| compound | system | method | remark | result |
|---|---|---|---|---|
| a free-standing (100) film of 6 cation layers cut from polar orthorhombic (Pca21) Hf0.5Zr0.5O2 | polar axis c, Hf and Zr in alternate planes, in-plane lattice relaxed, with areas as cut, bare, faces named by its polarization as cut | r2SCAN+rVV10 | this method missed its lab check; the film left that phase as it relaxed, and what it became depends on the search | Δd_1,2/d_bulk (cation layers counted from the positive-polarization face) -6.4 %; Δd_2,3/d_bulk (cation layers counted from the positive-polarization face) 4.4 %; Δd_3,4/d_bulk (cation layers counted from the positive-polarization face) -6.8 %; Δd_4,5/d_bulk (cation layers counted from the positive-polarization face) 4.4 %; Δd_5,6/d_bulk (cation layers counted from the positive-polarization face) -6.4 % |
| unsupported 16-cation-layer (101) slab cleaved from ferroelectric o-ZrO2 (Pca21) | without surface passivation, polar axis along [001], surfaces designated by the film's polarization as cut | r2SCAN+rVV10 | this method missed its lab check; the film left that phase as it relaxed, and what it became depends on the search | Δd_1,2/d_bulk (cation layers counted from the positive-polarization face) -18.0 %; Δd_2,3/d_bulk (cation layers counted from the positive-polarization face) 12.0 %; Δd_3,4/d_bulk (cation layers counted from the positive-polarization face) -3.8 %; Δd_4,5/d_bulk (cation layers counted from the positive-polarization face) 0.4 %; Δd_5,6/d_bulk (cation layers counted from the positive-polarization face) -1.2 %; Δd_6,7/d_bulk (cation layers counted from the positive-polarization face) -0.8 % |
| free-standing slab model of the (101) surface of polar orthorhombic Pmn2_1 HfO2 containing 8 cation layers | 3.4 × 5.1 × 3.8 Å cell setting, bare surfaces identified by the as-cleaved polarization direction | r2SCAN+rVV10 | this method missed its lab check; the film left that phase as it relaxed, and what it became depends on the search | Δd_1,2/d_bulk (cation layers counted from the positive-polarization face) 7.3 %; Δd_2,3/d_bulk (cation layers counted from the positive-polarization face) 3.6 %; Δd_3,4/d_bulk (cation layers counted from the positive-polarization face) 4.1 %; Δd_4,5/d_bulk (cation layers counted from the positive-polarization face) 3.9 %; Δd_5,6/d_bulk (cation layers counted from the positive-polarization face) 2.5 %; Δd_6,7/d_bulk (cation layers counted from the positive-polarization face) 1.5 % |